HSE06 ΔSCF on r2SCAN geometries run on alpha-Al₂O₃, Ga(Al)–N(O) complex, charge -1, atom: Al with 1 N at 1.82 Å and 5 O at 1.87 to 2.02 Å, 1.8 Å from the defect (remark: such values missed their lab check, which had only other elements) finished: Al 2p core-level shift relative to the perfect crystal = -1.11 eV